Calculated properties

compound, case, method, result
reaction Rh(acac)(cod)* + O* → Rh(cyclo[CCH2CH2CHCHCH2CH2CH])(acac)* + OH* on Rh(211), "acac: acetylacetonate, cod: 1,5-cyclooctadiene", rev-vdW-DF2, "r(C···H) of the scissile bond in the transition structure 1.56 Å; magnitude of the imaginary vibrational wavenumber at the saddle point, slab kept rigid 1566 1/cm; Q_ads^TS (Bader, net) -1.03 e"
reaction Hf(N(CH3)2)3(Cp)* → Hf(cyclo[CCHCHCHCH])(N(CH3)2)3* + H* on Si-terminated HfSi(210) (axes b < c < a), -, rev-vdW-DF2, "r(C···H) of the scissile bond in the transition structure 1.50 Å; magnitude of the imaginary vibrational wavenumber at the saddle point, slab kept rigid 947 1/cm; Q_ads^TS (Bader, net) -0.78 e; E_ZPE(TS) − E_ZPE(IS) -0.19 eV"